Computed values

Crystal; Space group; Theory; Result
Ag2 Hg1 O4 Si1 (123); I4̄; r²SCAN; specific surface energy 0.6 J/m^2
KSbO2; C2/c; r²SCAN; volume 19 Å³ per atom
Cd2 Mg1 O3; C2/m; r²SCAN; volume 12 Å³ per atom
Ga4 Ir1 Ra1; Pmma; r²SCAN; formation energy -0.5 eV per atom